Calculated properties

α-cristobalite SiO₂(101) with 4.9 Q3 silanols (single Si-OH) per nm², reaction O-HfBr3* + H2O + H2O → O-HfBr2(OH)* + HBr + H2O (co-reactant's ligand exchange; following O-H* + HfBr4 → O-HfBr3* + HBr; the grafted Hf is bonded to one O and one OH of the surface), 1.63 nm² cell by RPBE//r2SCAN+rVV10 (remark: not checked against measurements) → adsorption energy of both molecules together, before reaction, negative if bound -0.80 eV, reaction energy from separated reactants to separated products 0.17 eV